[DFT-r2SCAN] CaCo2Si2 [I4/mmm], +2% uniaxial strain along [110]: mean transverse strain ε_trans = -0.430 %
[DFT-r2SCAN] CaPd2Sn [R-3m], +4.5% uniaxial strain along [1-100]: mean transverse strain ε_trans = -1.797 %
[DFT-HSE06] potassium silver iridium chloride (K2AgIrCl6) [#164], +1% uniaxial strain along [1-100]: mean transverse strain ε_trans = -0.183 %
[DFT-r2SCAN] In5N4P [#160], -1.5% uniaxial strain along [0001]: mean transverse strain ε_trans = 0.404 %
[HSE06+D3] Mg2Al2Te4Se [P-3m1], -0.5% uniaxial strain along [1-100]: mean transverse strain ε_trans = 0.117 %
[DFT-r2SCAN] ordered Ga0.2Al0.8N [#87], +1.5% uniaxial strain along [001]: mean transverse strain ε_trans = -0.422 %
[DFT-r2SCAN] ordered Sc0.5Al0.5N [#156], -0.75% uniaxial strain along [11-20]: mean transverse strain ε_trans = 0.257 %
[DFT-r2SCAN] CuAuSn [I4/mmm], +4.5% uniaxial strain along [110]: mean transverse strain ε_trans = -1.402 %